First-principles data

transition-state theory on r2SCAN+rVV10 gives the reaction Si3H8(g) → SiH(SiH3)2* + H* (dissociative adsorption) at two bonded surface atoms (bare Si and bare Si) on H-covered Si(110) surface, apart from the reacting sites (1.25 nm² simulation cell) (remark: this method missed its lab check on barriers) a lg(k/s⁻¹), adsorbed state → TS, at 800 °C of 10.9 and a lg(k/s⁻¹), adsorbed state → TS, at 1000 °C of 11.2.
transition-state theory on r2SCAN+rVV10 gives the reaction H* + H* → H2(g) (recombinative desorption) with one atom from each of two neighbouring top atoms that aren't dimerised (GeH-H and GeH-H) on H-covered Si(001)-2×1, with its top layer of Ge (2.36 nm² simulation cell) (remark: this method missed its lab check on barriers; a lower path may exist) a log10[k(400 °C)/s⁻¹] of -2.4, a log10[k(600 °C)/s⁻¹] of 1.5, a log10[k(800 °C)/s⁻¹] of 3.9 and a log10[k(1000 °C)/s⁻¹] of 5.5.
transition-state theory on HSE06-D3(BJ)//r2SCAN+rVV10 with a CCSD(T) cluster correction gives the etch step (*O)3SiCl + HF(g) + H2O(g) → (*O)3SiF + HCl(g) + H2O(g) (HF replacing Cl, with H2O as the proton's relay) on chlorine-covered α-cristobalite SiO2(101) at 4.9 Cl atoms/nm² (lateral cell size: 1.63 nm²) (remark: r2SCAN+rVV10 missed its lab check on barriers; a higher saddle may lie on the way) a log₁₀[k(25 °C)/s⁻¹] for reaction from the adsorbed complex of -6.0, a log₁₀[k(250 °C)/s⁻¹] for reaction from the adsorbed complex of 0.8 and a log₁₀[k(600 °C)/s⁻¹] for reaction from the adsorbed complex of 4.4.